Calculated properties

CrAl12 in Im-3
functional: SevenNet-l3i5 (machine-learned potential)
volume: 16.2 Å³/atom

Mo₂FeGaN in P4/mmm
functional: DFT-PBEsol
volume: 12.4 Å³/atom

Ba₂SiO₄ in P2₁/m, (100) plane strained biaxially by -1.2%
functional: DFT-HSE06
calculated band gap: 6.10 eV

rhombohedral As₂Te₃
functional: HSE12
calculated smallest direct gap: 0.530 eV
expt.: As2Te3 (C2/m): band gap 1.0 eV (298 K)

TaNb₂Ni₂Al₇ in Cm
functional: DFT-r2SCAN
volume: 15.0 Å³/atom

Sc3CP in Cmcm
functional: DFT-HSE06
calculated band gap: 0.00 eV

ordered Zn₀.₅Hg₀.₅Se₀.₂₅Te₀.₇₅ in P3m1, keeping the Cd₂Hg₂SeTe₃ lattice
functional: DFT-HSE06
calculated smallest direct gap: 0.247 eV

VTe in Cmcm
functional: DFT-PBEsol
longest distance from V to its first shell of neighbours: 2.776 Å

Cd₄Mg₂SeTe₅ in Cm
functional: N12
mean electron effective mass: 0.10 m_e

CuCN2 in P63/mmc
functional: RPA@r²SCAN
formation energy: 0.48 eV/atom

In₂CrO₆ in I4̄2m, keeping the In₂MoO₆ lattice
functional: DFT-r2SCAN
mean distance to the nearest neighbour: 1.912 Å
mean distance from the Cr site to its 4 nearest neighbours: 1.664 Å

NiAg₂CuO₄ in P2/m, (001) plane strained biaxially by -1%
functional: DFT-r2SCAN
longest distance from Ag to its first shell of neighbours: 2.088 Å
strain normal to the (001) plane: 0.487 %

Cu₂GeSeTe₂ in Cmc2₁
functional: DFT-PBEsol
formation energy: -0.08 eV/atom

WIrCo₂ in Cmcm, (010) plane strained biaxially by -1.6%
functional: DFT-PBEsol
volume: 12.0 Å³/atom

ordered In₀.₇₅Ga₀.₂₅As₀.₇₅Sb₀.₂₅ in Amm2
functional: MACE-MPA-0 (machine-learned potential)
lowest optical phonon at the zone centre (negative if imaginary): 38.40 cm⁻¹

Mn6In2N in P4/mmm
functional: DFT-PBEsol
density of states within about 0.2 eV of the Fermi level: 0.989 states/eV per atom
spin polarisation near the Fermi level: -17.01 %
largest spin moment on one atom: 2.052 μB

WSSe in P3m1, +1.5% biaxial strain in the (0001) plane
functional: GFN1-xTB (tight binding)
remark: doubtful: it relaxed to a cell whose proportions differ from the given one's by over 8%
volume: 18.1 Å³/atom

ZnPb₃S₃Se in R3m
functional: DFT-r2SCAN
mean electron effective mass: 0.27 m_e

Ba₄PbBr₁₀ in I4/m
functional: PET-OMat-S (machine-learned potential)
elastic constant C44: 5.70 GPa
Poisson's ratio (Hill average): 0.344
longitudinal speed of sound in a polycrystal: 2.860 km/s
transverse speed of sound in a polycrystal: 1.394 km/s
elastic Debye temperature: 138.2 K

La₂BiAs in P4/mmm
functional: DFT-PBEsol
volume: 31.9 Å³/atom

ordered HgS₀.₂₅Se₀.₂₅Te₀.₅ in I4̄, (100) in-plane biaxial strain of +2.4%, no out-of-plane cell relaxation
functional: Stillinger-Weber (force field)
energy relative to the unstrained cell: 11.32 meV/atom
mean in-plane stress, positive in tension: 2.405 GPa

IrSn4 in P3121
functional: PET-OMat-S (machine-learned potential)
lowest optical phonon at the zone centre (negative if imaginary): 56.30 cm⁻¹

ZrMnGe in I4/mmm, uniaxially strained by +0.75% along [001]
functional: DFT-PBEsol
volume: 15.9 Å³/atom

Ca4CoNi3Ga8 in Cm, on the lattice of Ba4CoNi3Ga8
functional: r²SCAN+rVV10
calculated band gap: 0.00 eV

BaFeS2O8 in P-3m1
functional: r²SCAN0
largest spin moment on one atom: 3.677 μB

CsVCl₆ in F4̄3m
functional: DFT (LDA)
volume: 25.9 Å³/atom

LaNi2AsN in Cmcm, +1.5% shear strain between [001] and [010]
functional: DFT-PBEsol
density of states within about 0.2 eV of the Fermi level: 0.699 states/eV per atom
energy relative to the unstrained cell: 0.757 meV/atom
shear stress: 1.137 GPa

C₆H₆N₄O₂ in P1̄, 2 GPa
functional: DFT (LDA)
remark: doubtful
hole mass (harmonic mean over directions): 4.654 m_e

Rb₃TcH₆ in Fm3̄m
functional: PET-OMat-S (machine-learned potential)
volume: 18.2 Å³/atom

CsCl-type PuSe
functional: HSEsol
calculated band gap: 0.00 eV

SrBi₂O₄ in C2/m, 1 GPa
functional: r²SCAN+D3(BJ)
calculated smallest direct gap: 3.101 eV

C2N4O4S3 in C2/c, at 4.5 GPa
functional: PET-OMAD-S+D3(BJ) (machine-learned potential)
lowest optical phonon at the zone centre (negative if imaginary): 81.38 cm⁻¹